compound & symmetry & case & theory & remark & result \\
\hline
LaYSc2Ge2O10 & C2, No. 5 & - & GGA-PBEsol & doubtful: the cell and its end members may not have kept one structure & ΔH_mix relative to LaScGeO5 (C2/c) and YScGeO5 (C2/c) -0.049 meV/atom \\
Mn2W & C2/m & - & DFT-LDA & doubtful: it includes the strain energy of another functional's geometry & ΔH_f 0.17 eV atom⁻¹ \\
Ca4PCl5 & C2/m & -2% uniaxial strain along [100] & r²SCAN & - & static relative permittivity 7.0 \\
CrAsSiO & P4/nmm, No. 129 & - & r²SCAN & - & ΔH_f -0.66 eV atom⁻¹ \\